Simulation summary

| crystal | case | functional | remark | result |
|---|---|---|---|---|
| cubic Li$_2$S | (1 1 0) facet, t$_{film}$ = 8.0 Å | vdW-DF | doubtful: it includes the strain energy of another functional's geometry | surface energy 0.67 J/m² |
| InPbClI$_2$ | Te on the I site ($\mathrm{Te_{I}}$) in a sheet, dopant: Te, 8.33% | HSE | - | calculated widest gap near the Fermi level 1.426 eV; calculated gap between filled and empty levels 0.000 eV |